Simulation summary

* AgP₂BiSe₆ (#148), two-dimensional structure, 2 ML: r2SCAN+D3(BJ) ionization potential 5.72 eV
* SrScCuTe3 (P21/m), (010) surface, 10.5 Å film: HSEsol ionization potential 5.11 eV
* Bi₂Sb₂SeSTe₄, two-dimensional structure: PBEsol ionization potential 5.13 eV
* In₂AlNAs₂(112̄0) (#156), thickness t = 3.9 Å: HSE06 ionization potential 5.93 eV